We ran CCSD(T)//ωB97X-D3(BJ) on the SF⁺ + F + 2e⁻ channel in electron ionization of gaseous SF2 (remark: not checked against measurements) and found that its E_th (thermochemical, 0 K) is 13.91 eV.